Calculated properties

compound & case & functional & Ge-F distance at the transition state (a bond that the reaction forms) [Å] & O-H distance at the transition state (a bond that the reaction forms) [Å] & fluorine–hydrogen separation in the transition state for the bond that breaks [Å] & germanium–oxygen separation in the transition state for the bond that breaks [Å] & lower limit of the transition-state imaginary vibrational frequency [cm-1] \\
\hline
(2×1)-reconstructed Ge(100) surface with one OH/H pair on every dimer and all OH on the same side of the row & etch step (*Ge)2(*GeH)Ge(OH) + HF(g) → (*Ge)2(*GeH)GeF + H2O(g) (HF replacing OH), reactive Ge, pre-reaction bond lengths O 1.80, Ge 2.44, Ge 2.45, Ge 2.52 Å, 1.80 Å bond broken, 1.28 nm² supercell & r2SCAN+rVV10 & 2.32 & 1.03 & 1.47 & 1.98 & 218 \\